Ho14Si4As13 (R-3m, no. 166), NM calculation / DFT (r2SCAN) / cell volume per atom 23.3 Å³ per atom